Computed values

Crystal; System; Theory; Result
atomic H on the Al-terminated Al3Ti(110) surface; 1.4 H atoms/nm², most stable site; rev-vdW-DF2; "lowest of the three vibrational frequencies of H (host atoms fixed) 723 cm-1; H vibrational frequency (second highest of three modes, frozen lattice) 818 cm-1; wavenumber ν̃ of the highest of three localised hydrogen vibrations in a static lattice 1180 cm-1"
transition state for diffusion of H into the ferromagnetic Ni(111) surface; 2.1 H/nm², most stable surface site ↔ most stable subsurface site within the top 2.15 Å; rev-vdW-DF2; "H local-mode frequency, lower of two normal to the migration path, host frozen 1568 cm-1; frozen-host vibration frequency of the hydrogen atom for the harder of its two modes transverse to the path 1577 cm-1"
H/Cu(110) penetration TS; 1.8 H atoms per nm², between the lowest-energy site up to 2.15 Å below the surface and the lowest-energy site 2.15–4.3 Å below it; rev-vdW-DF2; "H local-mode frequency, lower of two normal to the migration path, host frozen 1425 cm-1; frozen-host vibration frequency of the hydrogen atom for the harder of its two modes transverse to the path 1475 cm-1"
the transition state for diffusion of H into the Al(111) surface; 2.0 H atoms/nm², between its most stable site up to 2.15 Å deep and that 2.15 to 4.3 Å deep; rev-vdW-DF2; "H local-mode frequency, lower of two normal to the migration path, host frozen 1061 cm-1; frozen-host vibration frequency of the hydrogen atom for the harder of its two modes transverse to the path 1073 cm-1"
hydrogen interstitial in the subsurface region of tetragonal MoSi2(112) (Si-terminated); most stable subsurface site within 2.15 Å of the surface, 1.2 H per nm²; rev-vdW-DF2; "lowest of the three vibrational frequencies of H (host atoms fixed) 493 cm-1; H vibrational frequency (second highest of three modes, frozen lattice) 1051 cm-1; wavenumber ν̃ of the highest of three localised hydrogen vibrations in a static lattice 1507 cm-1"
the transition state for diffusion of H into the Si-terminated IrSi(011) surface; axes b < a < c, 1.3 H atoms/nm², between its most stable site on the surface and that up to 2.15 Å deep; rev-vdW-DF2; "H local-mode frequency, lower of two normal to the migration path, host frozen 1312 cm-1; frozen-host vibration frequency of the hydrogen atom for the harder of its two modes transverse to the path 1585 cm-1"
H adatom on the Si-terminated NiSi2(111) surface; H at 2.0 at./nm², strongest binding site; rev-vdW-DF2; "lowest of the three vibrational frequencies of H (host atoms fixed) 518 cm-1; H vibrational frequency (second highest of three modes, frozen lattice) 531 cm-1; wavenumber ν̃ of the highest of three localised hydrogen vibrations in a static lattice 2029 cm-1"
subsurface interstitial H under the Co/Si-terminated CoSi(100) surface; 1.3 H atoms/nm², most stable site 2.15 to 4.3 Å deep; rev-vdW-DF2; "lowest of the three vibrational frequencies of H (host atoms fixed) 990 cm-1; H vibrational frequency (second highest of three modes, frozen lattice) 1114 cm-1; wavenumber ν̃ of the highest of three localised hydrogen vibrations in a static lattice 1228 cm-1"